DFT results

At the r²SCAN ΔSCF on r²SCAN+rVV10 geometries level, a surface Ga atom (bonded to 3 O, and to Cl of the adsorbate; 0.1 Å above the adsorbate-free surface's top heavy atom; Ga-O 1.81 to 1.91 Å, Ga-adsorbate Cl 2.22 Å) beside reacted ZrCl4 (split into Cl3Zr (on Ga and O) and Cl (on Ga)) on bare β-Ga2O3(010) (coverage 0.73 per nm²) (remark: its lab check passed, but had no case like this; the surface is metastable, as it has a lower form; its calibration, in a metal, may not carry over; other products may be lower) shows a core-level Ga 2p3/2 binding energy (from the vacuum level of the adsorbate-free surface, calibrated to one measured line) of 1123.79 eV.